Simulation summary

Q: What does one-shot HSE06 on r2SCAN+rVV10 orbitals and geometries give for free-standing HfO2(111) (cubic P-43m parent phase, thickness of 5 cation layers) (at -1.5% biaxial strain, bare, held to its symmetry) (remark: not checked against measurements)?
A: The relative energy of the identically strained bulk counterpart (unstrained monoclinic P21/c bulk taken as zero) is 196.9 meV per cation.

Task: estimate the LDA on r2SCAN+rVV10 geometries result for a free-standing (011) slab of polar orthorhombic (Pca21) Hf0.5Zr0.5O2 with 8 cation layers (polar axis c, Hf and Zr in alternate planes, at -1.5% biaxial strain, bare, faces named by its polarization as cut) (remark: not checked against measurements).
Answer: relative energy of the identically strained bulk counterpart (unstrained monoclinic P21/c bulk taken as zero) 40.3 meV per cation

Q: What does r2SCAN on r2SCAN+rVV10 geometries give for a free-standing (001) slab of polar orthorhombic (Pca21) ZrO2 with 6 cation layers (polar axis ∥ c, biaxial strain ε = +1.5%, uncapped, P+ and P− faces as in the as-cut film) (remark: not checked against measurements)?
A: The relative energy of the identically strained bulk counterpart (unstrained monoclinic P21/c bulk taken as zero) is 63.7 meV per cation.